Ba₂GaWO₆ (R3̄m, #166) | r²SCAN+U | minimum Ga–O interatomic distance 1.93 angstrom | minimum W–O interatomic distance 1.97 angstrom | minimum Ba–O interatomic distance 2.74 angstrom
orthorhombic CsTlSn<sub>2</sub>F<sub>6</sub> (Amm2, orthorhombic) | r²SCAN+rVV10 | minimum Sn–F interatomic distance 2.04 angstrom | minimum Tl–F interatomic distance 2.75 angstrom | minimum Cs–F interatomic distance 2.90 angstrom